Calculated properties

| formula | symmetry | system | method | result |
|---|---|---|---|---|
| rock-salt ScSe | Fm-3m | +1.6% uniaxial strain along [111] | MACE-MPA-0 (machine-learned potential) | strain energy 0.899 meV/atom; σ (uniaxial, tension positive) 0.887 GPa |
| SnPbGe2 | P-4m2 | -1% biaxial strain in the (110) plane | MACE-MPA-0 (machine-learned potential) | strain energy 0.805 meV/atom; average in-plane stress (tensile positive) -0.429 GPa |
| bismuth oxide | Fdd2 | +1% (010) biaxial strain | PET-MAD-S 1.6 (machine-learned potential) | strain energy 0.660 meV/atom; average in-plane stress (tensile positive) 0.624 GPa |
| ordered Mg0.5Zn0.5O | P3m1 | -0.5% [1-100] uniaxial strain | rigid-ion Morse (force field) | strain energy 0.084 meV/atom; σ (uniaxial, tension positive) -0.449 GPa |